Simulation summary

formula	space group	theory	⟨q_Bader⟩(K) [e]	⟨q_Bader⟩(Cu) [e]	⟨q_Bader⟩(P) [e]	⟨q_Bader⟩(O) [e]
CuK₂O₇P₂	P4̄2₁m	r2SCAN+U	0.89	1.30	3.86	-1.54